Calculated properties

KSbP2S6 in P212121, #19 by r²SCAN+rVV10, for one domain at 0 K -> absolute value of the piezoelectric charge constant d33 along the c axis 0.0 pC/N
AgIn2Se3I in Imm2, temperature: 300 by Boltzmann equation in PET-MAD, on a structure that the potential relaxed and DFT didn't -> fractional contribution of the wave-like channel to κph at T = 300 K from the BTE using a machine-learning potential (MLP) 23 %, 4-phonon scattering normalised by total scattering for heat-transporting modes at 300 K (phonon Boltzmann equation, MLFF) 13 %, mean free path above which phonons carry half of the heat at 300 K (Boltzmann transport, machine-learned potential) 27.1 nm